Simulation summary

crystal, system, theory, remark, most negative thermodynamically stable charge state [e]
baddeleyite-type HfO2, F–Mg defect pair (F_i–Mg_Hf), HSE06, Mg_Hf–F_i can rearrange into a lower defect; shallow levels aren't counted, -3